Calculated properties

formula; space group; method; result
SrLaScO4; I4mm; DFT (r2SCAN); "principal component of the electric field gradient at the strontium site -8.40 ×10²¹ V/m²; (Vxx − Vyy)/Vzz at the Sr site 0.00; unsigned quadrupole coupling constant (QCC) of Sr 62.0 MHz; max. NQR freq. (Sr) 10.3 MHz; principal component of the electric field gradient at the lanthanum site -16.4 ×10²¹ V/m²; (Vxx − Vyy)/Vzz at the La site 0.00"
C5H5NICl; P-1; r2SCAN+rVV10; electron effective mass 2.60 m_0
Ca2In; Pnma; DFT (r2SCAN); "mean net atomic charge of Ca from Bader analysis 1.26 e; mean net atomic charge of In from Bader analysis -2.52 e"
YMn2Si2C; P4/mmm; DFT (r2SCAN); volume per atom 13.8 Å³ per atom
Ca2PdZn; P4/mmm; DFT (r2SCAN); "width of the photon-energy range with hyperbolic dispersion 0.00 eV; ⟨ε2^inter⟩ (800–2500 nm) 13"
CoPtGe; P21/m; DFT (r2SCAN); "partial DOS of Co 3d states at EF per eV and Co atom 0.80; partial DOS of Pt 5d states at EF per eV and Pt atom 0.22; partial DOS of Ge 4s states at EF per eV and Ge atom 0.037; partial DOS of Ge 4p states at EF per eV and Ge atom 0.22"
Sr3Mg4In2; C2/m; DFT (r2SCAN); "width of the photon-energy range with hyperbolic dispersion 0.00 eV; ⟨ε2^inter⟩ (800–2500 nm) 42"
GaSn2Bi; P4/mmm; r2SCAN+rVV10; "mean net atomic charge of Ga from Bader analysis 0.03 e; mean net atomic charge of Sn from Bader analysis 0.05 e; mean net atomic charge of Bi from Bader analysis -0.12 e"